Q: What does r2SCAN give for ordered ZnSnAs$_{0.5}$P$_{1.5}$ [C2]?
A: The centroid of the Zn-projected phonon DOS is 148 cm^-1, the centroid of the Sn-projected phonon DOS is 138 cm^-1, the centroid of the As-projected phonon DOS is 179 cm^-1 and the centroid of the P-projected phonon DOS is 293 cm^-1.